Computed values

Calculations on Ru on Ti's site in rutile TiO2 [P42/mnm] (charge +2, spin 1, about C2 symmetry, nucleus: Ru with 6 O at 1.80 to 2.07 Å, part of the defect and with the most spin) with DD-PBE0 on HSE06 geometries (remark: not checked against measurements) yield a quadrupolar coupling constant of ruthenium-101 of 134 MHz.
Calculations on Ru at a substitutional site in diamond (C) (charge -1, spin 1/2, about C3v symmetry, nucleus: Ru with 12 C at 1.81 to 2.58 Å, part of the defect and with the most spin) with hybrid DFT (HSE06) (remark: not checked against measurements) yield a quadrupolar coupling constant of ruthenium-101 of -331 MHz and a quadrupolar asymmetry parameter η_Q of 0.00.